Relaxed structures from a DFT study of these cases:
- solid Ru(C17H29)(C13H19) (C17H29 has SMILES CC(C)(C)c1cc(C(C)(C)C)[c-](C(C)(C)C)c1, C13H19 has SMILES C=C(C)[CH-]C1=CCC2CC1C2(C)C); molecular crystal, hypothetical packing copied from the Fe analogue
- gaseous Ru(C17H29)(C13H19) (C17H29 has SMILES CC(C)(C)c1cc(C(C)(C)C)[c-](C(C)(C)C)c1, C13H19 has SMILES C=C(C)[CH-]C1=CCC2CC1C2(C)C); hypothetical packing copied from the Fe analogue

They can include metastable forms, forms that only their symmetry keeps from distorting, and reference structures, such as a clean host or a free molecule. Many lattices were held, and may come from another functional.

The crystal (Ru(C17H29)(C13H19)), relaxed in rev-vdW-DF2 with the lattice free:
{"group": "P2_12_12_1", "cell": {"a": 9.52, "b": 14.814, "c": 18.525}, "sites": [["C", "4a", 0.0051, 0.6605, 0.7056], ["C", "4a", 0.0569, 0.2266, 0.1133], ["C", "4a", 0.0653, 0.2096, 0.4666], ["C", "4a", 0.071, 0.5845, 0.6725], ["C", "4a", 0.0827, 0.7375, 0.6815], ["C", "4a", 0.0861, 0.1615, 0.3073], ["C", "4a", 0.0956, 0.4431, 0.0549], ["C", "4a", 0.1031, 0.4461, 0.2646], ["C", "4a", 0.1163, 0.2633, 0.3049], ["C", "4a", 0.1339, 0.1598, 0.7543], ["C", "4a", 0.1408, 0.2345, 0.6971], ["C", "4a", 0.1579, 0.5471, 0.5053], ["C", "4a", 0.1598, 0.0688, 0.7173], ["C", "4a", 0.1658, 0.8606, 0.8453], ["C", "4a", 0.1805, 0.1112, 0.3609], ["C", "4a", 0.1858, 0.6124, 0.6269], ["C", "4a", 0.1936, 0.1631, 0.4346], ["C", "4a", 0.1949, 0.777, 0.8935], ["C", "4a", 0.1952, 0.7105, 0.6329], ["C", "4a", 0.21, 0.4501, 0.8189], ["C", "4a", 0.2137, 0.2186, 0.0941], ["C", "4a", 0.2163, 0.4599, 0.3144], ["C", "4a", 0.2268, 0.2943, 0.351], ["C", "4a", 0.2325, 0.6133, 0.8575], ["C", "4a", 0.2332, 0.2225, 0.0115], ["C", "4a", 0.2353, 0.4462, 0.6039], ["C", "4a", 0.238, 0.8947, 0.9934], ["C", "4a", 0.2399, 0.877, 0.6168], ["C", "4a", 0.249, 0.5432, 0.5743], ["C", "4a", 0.2496, 0.1756, 0.8114], ["H", "4a", 0.0027, 0.6743, 0.4159], ["H", "4a", 0.0049, 0.2491, 0.4271], ["H", "4a", 0.0056, 0.4138, 0.2816], ["H", "4a", 0.0059, 0.6591, 0.0092], ["H", "4a", 0.0127, 0.2926, 0.0993], ["H", "4a", 0.0195, 0.3021, 0.3017], ["H", "4a", 0.0254, 0.6527, 0.1773], ["H", "4a", 0.0297, 0.4419, 0.1038], ["H", "4a", 0.0379, 0.5149, 0.6802], ["H", "4a", 0.0415, 0.2172, 0.1715], ["H", "4a", 0.0461, 0.5377, 0.519], ["H", "4a", 0.056, 0.807, 0.6941], ["H", "4a", 0.0602, 0.4998, 0.0207], ["H", "4a", 0.0645, 0.2216, 0.6536], ["H", "4a", 0.0766, 0.0541, 0.6776], ["H", "4a", 0.0767, 0.3809, 0.0243], ["H", "4a", 0.0841, 0.5021, 0.2272], ["H", "4a", 0.0883, 0.9063, 0.8695], ["H", "4a", 0.0962, 0.1292, 0.2538], ["H", "4a", 0.0982, 0.2561, 0.5102], ["H", "4a", 0.1027, 0.4557, 0.8408], ["H", "4a", 0.1082, 0.7484, 0.9253], ["H", "4a", 0.1178, 0.3013, 0.7201], ["H", "4a", 0.1252, 0.425, 0.6096], ["H", "4a", 0.1314, 0.8917, 0.5995], ["H", "4a", 0.1381, 0.8467, 0.7889], ["H", "4a", 0.1404, 0.5996, 0.8915], ["H", "4a", 0.1416, 0.9289, 0.9754], ["H", "4a", 0.1454, 0.825, 0.2862], ["H", "4a", 0.1547, 0.7809, 0.497], ["H", "4a", 0.1548, 0.0386, 0.3635], ["H", "4a", 0.1639, 0.0128, 0.7564], ["H", "4a", 0.1683, 0.6122, 0.4775], ["H", "4a", 0.1798, 0.1642, 0.9864], ["H", "4a", 0.188, 0.0528, 0.5121], ["H", "4a", 0.1885, 0.4929, 0.4676], ["H", "4a", 0.1885, 0.2836, 0.9869], ["H", "4a", 0.1904, 0.073, 0.0912], ["H", "4a", 0.2042, 0.4183, 0.7654], ["H", "4a", 0.2103, 0.8527, 0.0406], ["H", "4a", 0.2125, 0.5616, 0.1564], ["H", "4a", 0.215, 0.601, 0.0656], ["H", "4a", 0.2299, 0.5962, 0.354], ["H", "4a", 0.2354, 0.2411, 0.8387], ["H", "4a", 0.2388, 0.93, 0.1885], ["H", "4a", 0.2468, 0.8868, 0.6756], ["H", "4a", 0.2469, 0.2372, 0.6731], ["H", "4a", 0.247, 0.1223, 0.853], ["Ru", "4a", 0.2268, 0.6498, 0.7427]]}

A free molecule (30 C, 48 H and 1 Ru atoms), relaxed in rev-vdW-DF2:
79
pbc="F F F"
H 4.716 1.59 -3.343
H 4.183 0.771 -1.854
H 4.762 2.45 -1.788
H 3.468 4.326 -2.773
H 1.925 4.061 -3.615
H 3.44 3.472 -4.333
H -4.03 1.845 0.61
H -3.831 3.281 1.654
H -3.673 1.64 2.344
H -0.631 3.207 -0.326
H -2.045 4.197 0.127
H -2.248 2.808 -0.963
H -1.372 2.291 3.268
H -1.54 3.903 2.539
H -0.115 2.896 2.156
H 0.487 -1.968 3.523
H -0.54 -3.23 4.24
H -1.135 -1.566 4.148
H -0.859 -4.353 0.838
H -0.355 -4.67 2.503
H 0.648 -3.631 1.455
H -3.172 -2.205 2.948
H -2.68 -3.901 3.209
H -3.16 -3.346 1.585
H 0.147 -3.653 -0.724
H 0.602 -2.398 -1.877
H -0.385 -3.79 -2.416
H -3.579 -2.717 -0.764
H -2.869 -3.849 -1.944
H -2.445 -3.983 -0.229
H -1.927 -2.262 -3.419
H -1.108 -0.787 -2.861
H -2.84 -1.037 -2.505
H 1.558 -0.126 3.859
H 1.534 1.602 3.413
H 3.083 0.758 3.67
H -0.221 1.49 -2.146
H 0.27 3 -2.981
H 0.914 -0.666 -3.113
H 2.668 -0.618 -3.199
H 1.649 1.338 -4.414
H 1.717 3.285 -0.867
H 2.887 -1.475 0.666
H 2.003 -1.842 2.205
H 2.646 -0.903 -0.922
H 2.016 2.328 1.205
H -1.162 0.074 2.95
H -1.807 0.581 -1.308
C 4.181 1.729 -2.389
C 2.898 3.606 -3.383
C -3.463 2.26 1.458
C -1.701 3.171 -0.078
C -1.198 2.873 2.349
C -0.547 -2.325 3.612
C -0.386 -3.899 1.716
C -2.632 -3.056 2.502
C -0.205 -3.083 -1.588
C -2.662 -3.267 -1.031
C -1.863 -1.539 -2.59
C 2.062 0.648 3.263
C 0.631 2.082 -2.498
C 1.793 -0.101 -2.762
C 1.71 1.329 -3.312
C 1.748 2.351 -1.452
C 2.779 2.267 -2.65
C -1.949 2.281 1.147
C -1.155 -2.676 2.237
C -1.494 -2.292 -1.294
C 2.163 -1.118 1.4
C 1.937 -0.14 -1.234
C 2.102 1.301 0.83
C -1.261 -0.137 1.889
C -1.568 0.134 -0.349
C 2.135 0.257 1.807
C 1.945 1.131 -0.578
C -1.53 0.846 0.89
C -1.165 -1.452 1.306
C -1.345 -1.287 -0.135
Ru 0.445 -0.11 0.492
